Task: estimate the HISS + one-dimensional multiphonon theory with HSE06 coupling result for W_{Hf} in polar orthorhombic HfO2 (space group Pca2_1, orthorhombic) (total spin moment of 1 μB in the -3 charge state and 0 μB in the -4 charge state) (remark: the repulsion is overstated; such values missed their lab check badly, and real capture can be far faster).
Answer: direct NMP electron capture cross section, 300 K, charge state -3 2.3e-20 cm²

Task: estimate the CCSD(T)//ωB97X-D3(BJ) result for the protolytic elimination of CH4 from Sn(CH3)4 + HBr to form Sn(CH3)3Br in the gas phase.
Answer: enthalpy change of the reaction at 298 K -138.9 kJ mol⁻¹

Q: What does r2SCAN+rVV10 give for the etch step *Ga + *NH2 + HCl(g) → *Ga-Cl + NH3(g) (HCl turning NH2 into NH3) on GaN(10-10) with all top-layer Ga and N atoms singly terminated by NH2 and H, respectively (0.99 nm² surface cell)?
A: The Ga-Cl distance in the product between the atoms that were meant to bond is 3.80 Å.

Q: What does rev-vdW-DF2 give for inward hopping of O at the Pt (111) facet (7 O adatoms per cell (14.8 per nm²), the least tightly bound one going from its lowest-energy absorbed state up to 2.15 Å deep to the lowest-energy one 2.15–4.3 Å deep, the rest staying on the surface) (remark: not checked against measurements; a host atom moved far off its site; metastable, as a structure with a displaced host atom lies lower; the saddle leads to a state with a displaced host atom)?
A: The overall electronic energy barrier (w/o ZPVE) is 1.78 eV, the change in the energy barrier on including zero-point energy is -0.05 eV and the rate prefactor ν at 300 °C is 1.2e+13 s⁻¹.